{"formula": "A15 chromium", "xc": "r²SCAN", "phonon energy at which the cumulative resistivity at 77 K reaches 50% of its total [meV]": 26}
{"formula": "Y2Ga2Te", "sg": "No. 166", "xc": "r²SCAN", "phonon energy at which the cumulative resistivity at 77 K reaches 50% of its total [meV]": 16}
{"formula": "LiCaSn", "sg": "No. 187", "xc": "PBEsol + spin-orbit coupling", "phonon energy at which the cumulative resistivity at 77 K reaches 50% of its total [meV]": 9.6}
{"formula": "Mo2GaC MAX phase", "sg": "P63/mmc", "xc": "r²SCAN", "phonon energy at which the cumulative resistivity at 77 K reaches 50% of its total [meV]": 17}
{"formula": "C49 HfSi2", "sg": "Cmcm", "xc": "r²SCAN", "phonon energy at which the cumulative resistivity at 77 K reaches 50% of its total [meV]": 16}
{"formula": "C15 LaPt2", "sg": "No. 227", "xc": "r²SCAN", "phonon energy at which the cumulative resistivity at 77 K reaches 50% of its total [meV]": 7.7}
{"formula": "WMo", "sg": "No. 65", "xc": "PBEsol + spin-orbit coupling", "phonon energy at which the cumulative resistivity at 77 K reaches 50% of its total [meV]": 20}
{"formula": "Ti3SiC", "sg": "No. 63", "xc": "r²SCAN", "phonon energy at which the cumulative resistivity at 77 K reaches 50% of its total [meV]": 24}
{"formula": "SrLaPd4In2", "sg": "P-6m2", "xc": "r²SCAN", "phonon energy at which the cumulative resistivity at 77 K reaches 50% of its total [meV]": 8.3}
{"formula": "omega-tungsten diboride", "xc": "r²SCAN", "phonon energy at which the cumulative resistivity at 77 K reaches 50% of its total [meV]": 19}
{"formula": "BaPd2Si2", "sg": "No. 63", "xc": "r²SCAN", "phonon energy at which the cumulative resistivity at 77 K reaches 50% of its total [meV]": 11}
{"formula": "HfGeS", "sg": "No. 129", "xc": "r²SCAN", "phonon energy at which the cumulative resistivity at 77 K reaches 50% of its total [meV]": 15}
{"formula": "Y8Si11", "sg": "No. 44", "xc": "r²SCAN", "phonon energy at which the cumulative resistivity at 77 K reaches 50% of its total [meV]": 16}
{"formula": "HfRuPtZn", "sg": "No. 216", "xc": "PBEsol + spin-orbit coupling", "phonon energy at which the cumulative resistivity at 77 K reaches 50% of its total [meV]": 11}
{"formula": "ScNi4Cd", "sg": "No. 216", "xc": "r²SCAN", "phonon energy at which the cumulative resistivity at 77 K reaches 50% of its total [meV]": 17}
{"formula": "CaMg5Ga2", "sg": "Immm", "xc": "r²SCAN", "phonon energy at which the cumulative resistivity at 77 K reaches 50% of its total [meV]": 13}
{"formula": "CaIr2Si2", "sg": "I4/mmm", "xc": "PBEsol + spin-orbit coupling", "phonon energy at which the cumulative resistivity at 77 K reaches 50% of its total [meV]": 16}
{"formula": "Ca2Ni2Rh", "sg": "No. 71", "xc": "r²SCAN", "phonon energy at which the cumulative resistivity at 77 K reaches 50% of its total [meV]": 14}
{"formula": "CsCl-type LuHg", "sg": "Pm-3m", "xc": "r²SCAN", "phonon energy at which the cumulative resistivity at 77 K reaches 50% of its total [meV]": 6.4}
{"formula": "Ag3Sn", "sg": "No. 44", "xc": "PBEsol + spin-orbit coupling", "phonon energy at which the cumulative resistivity at 77 K reaches 50% of its total [meV]": 8.5}
{"formula": "divanadium phosphide (V2P)", "sg": "No. 62", "xc": "r²SCAN", "phonon energy at which the cumulative resistivity at 77 K reaches 50% of its total [meV]": 21}
{"formula": "Nb3Mo5", "sg": "No. 229", "xc": "r²SCAN", "phonon energy at which the cumulative resistivity at 77 K reaches 50% of its total [meV]": 22}
{"formula": "ErNi4Cd", "sg": "F-43m", "xc": "r²SCAN", "phonon energy at which the cumulative resistivity at 77 K reaches 50% of its total [meV]": 18}
{"formula": "LiRh2Si2", "sg": "No. 127", "xc": "r²SCAN", "phonon energy at which the cumulative resistivity at 77 K reaches 50% of its total [meV]": 7.6}
{"formula": "LaCuGa3", "sg": "No. 107", "xc": "r²SCAN", "phonon energy at which the cumulative resistivity at 77 K reaches 50% of its total [meV]": 12}
{"formula": "Pd7Se2", "sg": "No. 14", "xc": "GGA-PBEsol", "phonon energy at which the cumulative resistivity at 77 K reaches 50% of its total [meV]": 8.5}
{"formula": "Zr3Rh4", "sg": "No. 148", "xc": "r²SCAN", "phonon energy at which the cumulative resistivity at 77 K reaches 50% of its total [meV]": 7.3}
{"formula": "Zr3O", "sg": "No. 182", "xc": "r²SCAN", "phonon energy at which the cumulative resistivity at 77 K reaches 50% of its total [meV]": 14}
{"formula": "SrRu2P2", "sg": "I4/mmm", "xc": "r²SCAN", "phonon energy at which the cumulative resistivity at 77 K reaches 50% of its total [meV]": 12}
{"formula": "Ni2ZrSb", "sg": "P63/mmc", "xc": "PBEsol + spin-orbit coupling", "phonon energy at which the cumulative resistivity at 77 K reaches 50% of its total [meV]": 13}
{"formula": "NbCoSi", "sg": "No. 62", "xc": "r²SCAN", "phonon energy at which the cumulative resistivity at 77 K reaches 50% of its total [meV]": 22}
{"formula": "Zr2PdCu3In2", "sg": "No. 115", "xc": "r²SCAN", "phonon energy at which the cumulative resistivity at 77 K reaches 50% of its total [meV]": 9.6}